First-principles data

4H-SiC [P63mc], P on C's site next to P on Si's site, 4H polytype, charge +1, spin 1/2, on the hexagonal site of C and the quasi-cubic site of Si, about Cs symmetry, nucleus: C with 1 P at 1.79 Å and 3 Si at 1.90 to 1.93 Å, 1.79 Å from the atom with the most spin, mean of 2 alike
functional: DD-PBE0 on HSE06 geometries
remark: this charge is never the stable one
carbon-13 contact hyperfine coupling: 25.1 MHz
anisotropic ¹³C HFC A_aniso (A∥ = A_iso + 2A_aniso): 1.95 MHz
N↑ − N↓ in the atom's Voronoi cell: 0.030 electrons

cubic C [Fd-3m, no. 227], complex formed by a substitutional Ge dopant and a substitutional Be dopant (Ge_C–Be_C), charge -1, spin 1/2, about C3v symmetry, nucleus: C with 3 C at 1.51 to 1.52 Å and 1 Ge at 1.80 Å, 1.8 Å from the atom with the most spin, mean of 3 alike
functional: PBEsol on HSE06 geometries
carbon-13 contact hyperfine coupling: 9.66 MHz
anisotropic ¹³C HFC A_aniso (A∥ = A_iso + 2A_aniso): 2.92 MHz
N↑ − N↓ in the atom's Voronoi cell: 0.025 electrons